First-principles data

aluminium orthovanadate in P2/c, No. 13, Ge dopant on an Al site (Ge_Al), 1 in 4 / PBEsol+DMFT / largest lasting moment of a d shell in the paramagnet 0.970 μB / largest instantaneous moment of a d shell 1.592 μB
manganese iron silicide (MnFeSi2) in P4/mmm, No. 123, neutral Mn-on-Si antisite defect (Mn_Si), 32-atom cell / PBEsol+DMFT / largest lasting moment of a d shell in the paramagnet 2.516 μB / largest instantaneous moment of a d shell 2.906 μB
zirconium manganese antimonide (Zr5MnSb3) in P6_3/mcm, No. 193 / PBEsol+DMFT / largest lasting moment of a d shell in the paramagnet 3.074 μB / largest instantaneous moment of a d shell 3.353 μB
beta-NiMn, Sn dopant on a Mn site (Sn_Mn), 1 in 16 / PBEsol+DMFT / largest lasting moment of a d shell in the paramagnet 3.663 μB / largest instantaneous moment of a d shell 3.791 μB
Fe11Si5 in Pm-3m, Bi substituting for Si (site 3 of 3), 10% Bi / PBEsol+DMFT / largest lasting moment of a d shell in the paramagnet 2.375 μB / largest instantaneous moment of a d shell 2.621 μB
lanthanum iron germanide (LaFe3Ge2) in P6_3/mmc, No. 194, neutral La-on-Fe antisite defect (La_Fe) (7-fold site), 36-atom cell / PBEsol+DMFT / largest lasting moment of a d shell in the paramagnet 2.491 μB / largest instantaneous moment of a d shell 2.717 μB
CV2 in P-3m1, No. 164 / PBEsol+DMFT / largest lasting moment of a d shell in the paramagnet 0.075 μB / largest instantaneous moment of a d shell 1.771 μB
WMnFe4 intermetallic in F-43m, No. 216, neutral Fe vacancy defect (Vac_Fe), 24-atom cell / PBEsol+DMFT / largest lasting moment of a d shell in the paramagnet 3.411 μB / largest instantaneous moment of a d shell 3.612 μB
Ni in Fm-3m, Zr substituting for Ni, 1 in 27 / PBEsol+DMFT / largest lasting moment of a d shell in the paramagnet 0.301 μB / largest instantaneous moment of a d shell 1.040 μB
Co9PdB4P2 in Cmme, middle pair / PBEsol+DMFT / largest lasting moment of a d shell in the paramagnet 0.339 μB / largest instantaneous moment of a d shell 1.459 μB
magnesium iron fluoride (MgFeF4) in C2/c, No. 15 / PBEsol+DMFT / largest lasting moment of a d shell in the paramagnet 3.928 μB / largest instantaneous moment of a d shell 3.937 μB
Nb4VRu intermetallic in P4/mmm, No. 123, Cu dopant on a Ru site (Cu_Ru), 1 in 4 / PBEsol+DMFT / largest lasting moment of a d shell in the paramagnet 0.336 μB / largest instantaneous moment of a d shell 1.883 μB